## AlAuNb (#187)
v2-sregTM results
density of states within about 0.4 eV of the Fermi level: 0.620 states/eV per atom

## Tl2BeGeTe4(0 0 1) (#121), d_slab = 13.1 Å
DFT-HSE06 results
surface energy: 0.46 J/m²

## CuGeP2(1 1 0) (#122), d_slab = 5.6 Å
DFT-r2SCAN results
work function: 5.35 eV

## Ba3SrO4 (Cmmm)
DFT-HSE06 results
remark: doubtful
mean electron effective mass: 0.51 electron masses